formula	functional	activation barrier with respect to the separately adsorbed reactants [eV]
the reaction cyclo[C(CHCH)CH(O)CHCHCHCH]* + O* → cyclo[C(CHC)CH(O)CHCHCHCH]* + OH* on Ru(10-15)	RPBE//rev-vdW-DF2	1.34